Q: What does r2SCAN+U give for NpV2O6 (space group C2/m, no. 12)?
A: The electric field gradient V_zz at V is 3.15 ×10²¹ V/m², the EFG asymmetry parameter η at the V site is 0.14, the size of the V NMR quadrupolar coupling C_Q is 3.96 MHz and the frequency of the uppermost V NQR line is 0.848 MHz.

Task: estimate the DFT-r2SCAN result for rhombohedral erbium oxide fluoride.
Answer: average net Bader charge per Er atom 2.26 e, average net Bader charge per O atom -1.41 e and average net Bader charge per F atom -0.84 e

Q: What does DFT-r2SCAN give for HfCuSi (space group I4/mmm, no. 139) (remark: metallic, and in good metals electrons carry most of the heat)?
A: The bulk-to-shear modulus ratio is 1.56, the longitudinal sound velocity v_L is 5.48 km s⁻¹, the transverse wave speed c_T is 3.22 km s⁻¹, the Debye sound velocity v_D is 3.57 km s⁻¹, the Debye temperature T_D is 430 K and the minimum lattice thermal conductivity κ_min is 1.1 W m-1 K-1.

Q: What does DFT-r2SCAN give for Ir3Cu (space group C2/m, no. 12)?
A: The Ir 5d partial density of states at the Fermi level per eV per Ir atom is 0.75 and the Cu 3d partial density of states at the Fermi level per eV per Cu atom is 0.29.

Task: estimate the r2SCAN shifted to the HSE06 gap result for monoclinic Na4P4O12·4H2O (space group P21/c).
Answer: lowest photon energy with direct absorption coefficient α_dir ≥ 1 μm⁻¹ 7.75 eV, theoretical absorption onset relative to the band gap 0.56 eV, lowest photon energy with direct absorption coefficient α_dir ≥ 10 μm⁻¹ 8.98 eV, direct absorption coefficient at 589 nm 0.00 per μm and ideal solar cell efficiency for a 0.5 μm thick absorber with direct absorption only 0.0 %

Task: estimate the DFT-HSE06 result for BaAg2Te2 (space group P-1, no. 2).
Answer: theoretical direct gap E_g^dir 1.66 eV, theoretical SOC-corrected band gap 1.48 eV and theoretical direct band gap with SOC 1.48 eV

Task: estimate the DFT-r2SCAN result for HfPdPtCu (space group I-4m2).
Answer: B_0 198 GPa

Q: What does r2SCAN+rVV10 give for C13H8O3S (space group C2/c, no. 15)?
A: The ΔE(VB1–VB2) is 0.00 eV.

Task: estimate the DFT-r2SCAN result for Ti7Ga3 (space group C2/m).
Answer: Ti 3d partial density of states at the Fermi level per eV per Ti atom 0.92, Ga 4s partial density of states at the Fermi level per eV per Ga atom 0.016 and Ga 4p partial density of states at the Fermi level per eV per Ga atom 0.25

Task: estimate the DFT-r2SCAN result for Y2Au2In3 (space group C2/m, no. 12).
Answer: unscreened plasma frequency 3.96 eV, r.m.s. Fermi speed 5.81 ×10⁵ m/s, resistivity–mean free path product (ρλ) 19.6 ×10⁻¹⁶ Ω m², lowest free-carrier plasma energy 3.30 eV, ω_p,max 4.37 eV and ρλ along the most favorable axis 16.7 ×10⁻¹⁶ Ω m²

Q: What does DFT-r2SCAN give for Sr2Ag4InGe3 (space group P-4m2)?
A: The DOS at E_F is 0.41 per eV per atom.

Task: estimate the DFT-HSE06 result for NaInSn2F8 (space group P2/m).
Answer: theoretical direct gap E_g^dir 4.09 eV, theoretical SOC-corrected band gap 3.94 eV and theoretical direct band gap with SOC 4.08 eV

Q: What does DFT-r2SCAN give for Pt4AgZn8 (space group Pmm2, no. 25)?
A: The lightness in the CIE L*a*b* color space is 82, the a* is 2, the CIELAB b* (+ yellow, − blue) is 6 and the colour coordinate C* (CIELAB) is 6.

Task: estimate the DFT-r2SCAN result for Sr5Si3H (space group I4/mcm, no. 140).
Answer: ⟨V_Bader⟩(Sr) 21.8 Å^3, ⟨V_Bader⟩(Si) 44.3 Å^3 and ⟨V_Bader⟩(H) 14.2 Å^3

Task: estimate the DFT-r2SCAN result for YWN2 (space group Pnma, no. 62).
Answer: optical absorption per unit volume of a small spherical particle in water between 400 and 700 nm 8.0 μm²/μm³ and optical absorption per unit volume of a small spherical particle in water between 700 and 1350 nm 4.6 μm²/μm³

Task: estimate the r2SCAN+rVV10 result for C10H30N4NiO6 (space group P-1, no. 2).
Answer: closest H–O contact distance 0.98 angstrom, closest N–H contact distance 1.02 angstrom, closest H–C contact distance 1.09 angstrom, closest C–O contact distance 1.26 angstrom and closest Ni–O contact distance 2.09 angstrom

Q: What does DFT-r2SCAN give for Ca2YVO6 (space group P21/c, no. 14)?
A: The electric field gradient V_zz at V is -1.30 ×10²¹ V/m², the EFG asymmetry parameter η at the V site is 0.86, the size of the V NMR quadrupolar coupling C_Q is 1.64 MHz and the frequency of the uppermost V NQR line is 0.323 MHz.

Q: What does DFT-r2SCAN give for CsK4Cu3F12 (space group Im-3, no. 204)?
A: The magnetic moment is 0.10 μ_B/atom.

Task: estimate the DFT-r2SCAN result for La2Ga2Al (space group C2/m, no. 12).
Answer: La 5d orbital occupancy per atom 2.1, occupied La 5d band centre relative to E_F -1.70 eV, La 4f orbital occupancy per atom 0.1, occupied La 4f band centre relative to E_F -1.24 eV, Ga 4s orbital occupancy per atom 1.1 and occupied Ga 4s band centre relative to E_F -6.13 eV

Q: What does r2SCAN+rVV10 give for La8InBi5 (space group I-4, no. 82)?
A: The Fermi-level density of states g(E_F) in the presence of SOC is 0.74 per eV per atom.

Task: estimate the DFT-r2SCAN result for Tl3Mn2VSe6 (space group C2/m).
Answer: closest V–Se contact distance 2.60 angstrom, closest Mn–Se contact distance 2.62 angstrom and closest Tl–Se contact distance 3.20 angstrom

Task: estimate the r2SCAN+rVV10 result for CsYZn2Cl8 (space group R-3).
Answer: volume 26.9 Å³ per atom

Q: What does DFT-r2SCAN give for K2Pt(CN)4Cl2 (space group P21/c, no. 14)?
A: The ΔE(VB1–VB2) is 0.08 eV.

Q: What does r2SCAN+U give for FeAs3O9 (space group Cc)?
A: The elastic constant C11 is 96.9 GPa, the elastic constant C12 is 43.8 GPa, the elastic constant C13 is 20.5 GPa, the elastic constant C22 is 106 GPa, the elastic constant C23 is 30.6 GPa and the elastic constant C33 is 67.5 GPa.